Computed values

1. Y₂RhSnSi [C2/m, monoclinic]: r2SCAN meta-GGA mean Bader charge (Y) 1.61 e, mean Bader charge (Rh) -1.27 e, mean Bader charge (Sn) -1.52 e, mean Bader charge (Si) -0.43 e
2. SrTiAsO [P6₃mc, hexagonal]: r2SCAN meta-GGA mean Bader charge (Sr) 1.54 e, mean Bader charge (Ti) 1.58 e, mean Bader charge (As) -1.76 e, mean Bader charge (O) -1.36 e
3. Y3Zn4Al7 [C2/m]: r2SCAN meta-GGA mean Bader charge (Y) 1.54 e, mean Bader charge (Zn) -1.66 e, mean Bader charge (Al) 0.29 e
4. C₂₂H₂₃ClN₂O₃ [P1, triclinic]: r2SCAN+rVV10 mean Bader charge (C) 0.23 e, mean Bader charge (H) 0.04 e, mean Bader charge (O) -1.13 e, mean Bader charge (N) -1.18 e, mean Bader charge (Cl) -0.22 e
5. V6IrSi [Pm-3]: r2SCAN meta-GGA mean Bader charge (V) 0.65 e, mean Bader charge (Ir) -2.45 e, mean Bader charge (Si) -1.45 e
6. Sr₂ZnZrS₅ [Cmc2₁, orthorhombic]: r2SCAN meta-GGA mean Bader charge (Sr) 1.55 e, mean Bader charge (Zn) 0.91 e, mean Bader charge (Zr) 2.22 e, mean Bader charge (S) -1.25 e
7. RbBa(CO₃)F [P6̄m2, hexagonal]: r2SCAN meta-GGA mean Bader charge (Rb) 0.91 e, mean Bader charge (Ba) 1.66 e, mean Bader charge (C) 2.31 e, mean Bader charge (O) -1.34 e, mean Bader charge (F) -0.86 e
8. ScTiPt6 [P4/mmm]: r2SCAN meta-GGA mean Bader charge (Sc) 1.72 e, mean Bader charge (Ti) 1.71 e, mean Bader charge (Pt) -0.57 e
9. Zr₆Ir₅Cu [Immm, orthorhombic]: r2SCAN meta-GGA mean Bader charge (Zr) 1.66 e, mean Bader charge (Ir) -1.83 e, mean Bader charge (Cu) -0.80 e
10. MnFe [P4/mmm, tetragonal]: r2SCAN meta-GGA mean Bader charge (Mn) 0.17 e, mean Bader charge (Fe) -0.17 e
11. MgPd4Au [Cmmm]: r2SCAN meta-GGA mean Bader charge (Mg) 1.63 e, mean Bader charge (Pd) -0.24 e, mean Bader charge (Au) -0.66 e
12. CaMgIn [P63/mmc]: r2SCAN meta-GGA mean Bader charge (Ca) 1.30 e, mean Bader charge (Mg) 1.17 e, mean Bader charge (In) -2.48 e
13. C10H13ClN2O3S [P21]: r2SCAN+rVV10 mean Bader charge (C) 0.23 e, mean Bader charge (H) 0.12 e, mean Bader charge (O) -1.35 e, mean Bader charge (N) -1.39 e, mean Bader charge (S) 3.21 e, mean Bader charge (Cl) -0.24 e
14. HfS₂ [R3̄m, rhombohedral]: r2SCAN+rVV10 mean Bader charge (Hf) 2.25 e, mean Bader charge (S) -1.12 e
15. CeGa [Cmcm]: r2SCAN meta-GGA mean Bader charge (Ce) 1.22 e, mean Bader charge (Ga) -1.22 e
16. LaCoCuAl₅ [Imm2, orthorhombic]: r2SCAN meta-GGA mean Bader charge (La) 1.44 e, mean Bader charge (Co) -3.92 e, mean Bader charge (Cu) -2.91 e, mean Bader charge (Al) 1.08 e
17. C₁₄H₁₄N₂O₂S [P1̄, triclinic]: r2SCAN+rVV10 mean Bader charge (C) 0.18 e, mean Bader charge (H) 0.10 e, mean Bader charge (O) -1.20 e, mean Bader charge (N) -0.86 e, mean Bader charge (S) 0.26 e
18. K₂AgRhF₆ [Fm3̄m, cubic]: r2SCAN meta-GGA mean Bader charge (K) 0.92 e, mean Bader charge (Ag) 0.87 e, mean Bader charge (Rh) 1.60 e, mean Bader charge (F) -0.72 e
19. Nb₃Ru₄Ga [R3̄m, rhombohedral]: r2SCAN meta-GGA mean Bader charge (Nb) 1.20 e, mean Bader charge (Ru) -0.97 e, mean Bader charge (Ga) 0.31 e
20. RbNa₂LiCl₄ [Cmcm, orthorhombic]: r2SCAN+rVV10 mean Bader charge (Rb) 0.86 e, mean Bader charge (Na) 0.88 e, mean Bader charge (Li) 0.89 e, mean Bader charge (Cl) -0.88 e
21. In₅Np₂Cl₁₂ [C2/m, monoclinic]: r2SCAN+U mean Bader charge (In) 0.89 e, mean Bader charge (Np) 2.12 e, mean Bader charge (Cl) -0.72 e
22. C₂₄H₂₂FeN₄O₂ [P1̄, triclinic]: r2SCAN+rVV10 mean Bader charge (N) -1.31 e, mean Bader charge (H) 0.12 e, mean Bader charge (Fe) 0.84 e, mean Bader charge (C) 0.18 e, mean Bader charge (O) -1.24 e
23. Cu₂Au₄Zn [I4/mmm, tetragonal]: r2SCAN meta-GGA mean Bader charge (Cu) 0.35 e, mean Bader charge (Au) -0.34 e, mean Bader charge (Zn) 0.66 e
24. CdP2 [I4122]: r2SCAN meta-GGA mean Bader charge (Cd) 0.67 e, mean Bader charge (P) -0.34 e